Relaxed structures from a DFT study of these cases:
- bulk wurtzite AlN; stress-free
- bulk fcc Al; stress-free
- a shorted capacitor of wurtzite AlN (0001) between Al(111) electrodes; 8 cation planes thick, fcc Al strained to fit the film, abrupt single-domain model

They can include metastable forms, forms that only their symmetry keeps from distorting, and reference structures, such as a clean host or a free molecule. Many lattices were held, and may come from another functional. Learned potentials proposed many of the starting structures, and made any amorphous part.

A periodic stack of film and electrode (101 Al and 55 N atoms), relaxed in r2SCAN+rVV10 with its third lattice vector free:
156
Lattice="-1.5503 8.0558 0 -7.7517 2.6853 0 -1.2292 -0.9664 33.081" pbc="T T T"
Al -4.671 2.741 0.031
Al -1.565 2.763 0.033
Al -3.138 5.442 0.031
N -4.682 2.744 1.921
N -7.776 2.752 1.861
N -1.561 2.75 1.922
N -6.226 5.44 1.879
N -3.128 5.45 1.921
N -7.772 8.124 1.878
N -4.677 8.12 1.879
Al -1.571 0.953 2.463
Al -6.235 3.649 2.461
Al -3.123 3.648 2.468
Al -7.767 6.338 2.473
Al -4.682 6.337 2.475
Al -1.567 6.341 2.462
Al -6.224 9.01 2.475
N -1.574 0.955 4.369
N -6.23 3.65 4.369
N -3.123 3.647 4.374
N -7.772 6.335 4.375
N -4.679 6.333 4.376
N -1.569 6.335 4.369
N -6.223 9.013 4.376
Al -1.573 2.749 4.942
Al -4.676 2.753 4.941
Al -3.123 5.439 4.942
Al -7.775 2.752 4.952
Al -6.227 5.437 4.953
Al -7.775 8.123 4.953
Al -4.674 8.121 4.955
N -4.675 2.752 6.848
N -1.573 2.751 6.849
N -3.124 5.438 6.848
N -7.775 2.752 6.854
N -6.226 5.437 6.856
N -7.776 8.122 6.855
N -4.674 8.122 6.856
Al -1.574 0.963 7.428
Al -6.224 3.646 7.429
Al -3.124 3.647 7.423
Al -7.777 6.331 7.429
Al -4.674 6.331 7.428
Al -1.574 6.332 7.428
Al -6.226 9.018 7.428
N -1.575 0.963 9.33
N -6.225 3.648 9.331
N -3.124 3.646 9.327
N -7.777 6.332 9.335
N -4.676 6.331 9.33
N -9.326 9.017 9.329
N -6.227 9.017 9.331
Al -7.776 2.751 9.905
Al -4.675 2.752 9.906
Al -1.577 2.751 9.904
Al -6.225 5.437 9.903
Al -3.125 5.437 9.906
Al -7.777 8.124 9.903
Al -4.675 8.122 9.906
N -7.777 2.749 11.801
N -4.676 2.752 11.804
N -1.575 2.754 11.819
N -6.229 5.44 11.818
N -3.128 5.438 11.802
N -7.778 8.121 11.818
N -4.675 8.124 11.802
Al -1.573 0.955 12.391
Al -6.23 3.64 12.389
Al -3.133 3.654 12.394
Al -7.778 6.334 12.355
Al -4.67 6.338 12.392
Al -9.335 9.019 12.395
Al -6.22 9.02 12.392
N -1.569 0.962 14.278
N -6.236 3.649 14.275
N -3.125 3.655 14.281
N -4.678 6.339 14.281
N -9.332 9.012 14.285
N -6.226 9.013 14.279
Al -1.623 2.726 14.904
Al -7.779 2.754 14.915
Al -4.681 2.755 14.903
Al -6.184 5.414 14.902
Al -3.127 5.44 14.921
Al -4.675 8.124 14.912
Al -7.778 8.172 14.91
N -1.569 2.768 16.749
N -6.24 5.446 16.747
N -7.778 2.742 16.788
N -4.687 2.756 16.767
N -3.139 5.443 16.802
N -7.775 8.105 16.76
N -4.666 8.138 16.784
Al -4.674 0.963 17.429
Al -3.14 3.645 17.442
Al -6.24 3.654 17.447
Al -1.556 0.984 17.457
Al -7.777 6.322 17.462
Al -4.697 6.352 17.454
Al -9.323 9 17.465
Al -7.985 4.797 19.92
Al -2.283 0.348 20.042
Al -7.477 2.085 20.01
Al -2.856 3.024 20.03
Al -5.424 3.924 20.018
Al -3.378 5.726 19.996
Al -5.937 6.628 19.958
Al -8.554 7.471 19.962
Al -4.906 1.224 20.057
Al -1.788 1.828 22.334
Al -2.314 4.529 22.346
Al -4.882 5.434 22.328
Al -7.473 6.315 22.3
Al -8.002 9 22.346
Al -4.367 2.737 22.381
Al -6.948 3.626 22.354
Al -2.817 7.204 22.399
Al -5.406 8.1 22.353
Al -3.331 1.551 24.749
Al -8.478 3.353 24.723
Al -6.404 5.12 24.665
Al -9.015 6.016 24.654
Al -4.369 6.919 24.736
Al -6.942 7.832 24.688
Al -9.516 8.695 24.734
Al -5.895 2.455 24.756
Al -3.828 4.223 24.751
Al -7.472 6.29 26.818
Al -2.286 0.394 27.036
Al -7.426 2.111 27.02
Al -3.367 5.693 27.021
Al -2.639 3.069 27.149
Al -4.934 1.07 27.188
Al -5.526 4.057 27.153
Al -7.851 4.381 28.688
Al -5.606 6.871 28.669
Al -8.903 7.612 28.669
Al -2.821 7.172 29.15
Al -5.793 5.047 30.55
Al -2.959 0.364 30.616
Al -7.072 2.636 30.612
Al -3.032 5.052 30.607
Al -9.329 5.435 30.556
Al -7.232 8.315 30.553
Al -4.357 2.686 30.68
N -2.812 0.014 32.497
N -7.438 2.678 32.496
N -9.01 5.377 32.473
N -5.909 5.357 32.468
N -2.816 5.353 32.493
N -7.444 8.053 32.468
N -4.353 2.682 32.626
Al -1.255 -0.899 33.015
Al -7.464 4.477 33.046
Al -5.905 7.145 33.046
Al -8.996 7.165 33.046
